Simulation summary

We ran r2SCAN meta-GGA on triclinic Sm2As4O9 [P-1] (element: As) and found that its mean screening shift of the As 3d5/2 core level is 1.69 eV.
When monoclinic ZnNi7B16O32 [C2] is calculated with r2SCAN+U, the net magnetization is 0.04 μ_B/atom.
When a (112)-oriented surface of tetragonal ZrVGe [I4/mmm] is calculated with DFT (PBEsol), the work function is 4.26 eV.
We ran r2SCAN meta-GGA on cubic LiPd3 [Pm-3m] and found that its heat of formation is -0.25 eV/atom.
We ran r2SCAN meta-GGA on Ti5Ge [Cmmm] and found that its B_0 is 114 GPa.
We ran the study of a defect (r2SCAN, against HSE06's band edges, with one trapped carrier's self-interaction removed) on interstitial Au in Al2Ge2O7 [C2/c] and found that its E_form (mid-gap Fermi level, growth conditions favoring the defect) is 2.74 eV and its mid-gap formation enthalpy ΔH_f of the Au interstitial (Δμ_Au = 0 relative to the element) is 2.74 eV.
When monoclinic Sc4TcGa [P21/m] is calculated with r2SCAN meta-GGA, the net magnetization is 0.00 μ_B/atom.
When KFeP [P4/nmm] is calculated with r2SCAN+rVV10, the net magnetization is 0.00 μ_B/atom.
We ran RPBE on a (10-11)-oriented surface of rhombohedral Sr2Rh3Cu [R-3m] and found that its adsorption energy of CO calculated with the RPBE functional is -2.50 eV.
As measured, MgSe (F-43m) has a band gap of 4.05 eV (zinc blende, 300 K). We ran r2SCAN+rVV10 on B3 MgSe and found that its calculated minimum vertical gap between the valence and conduction bands is 3.31 eV.
We ran an optimally tuned hybrid (PBE-based) on chalcopyrite LiGaTe2 [I-42d] and found that its optimally tuned α_SR is 35.0 % and its Wannier spread Ω of the orbital used for tuning is 2.85 Å².
We ran r2SCANh on Mg4HfTi5O16 [Cm] and found that its calculated electronic band gap is 4.08 eV.
We ran r2SCAN meta-GGA on the (11-1) surface of In3AsS3 [Cm] and found that its E_surf is 0.44 J/m².
When ZrNb5C4 [C2/m] (temperature: 1600) is calculated with PET-MAD, by classical dynamics, the mean linear thermal expansion coefficient from 300 to 1600 K by molecular dynamics with a universal interatomic potential is 7.4 ppm/°C.
When Mg2In2Te5 [P-3m1] is calculated with HSE06 hybrid DFT, the calculated electronic band gap is 1.14 eV.
We ran r2SCAN meta-GGA on orthorhombic Tc2FeSi [Pmn21] and found that its average energy of a set of vacancies is 1.59 eV.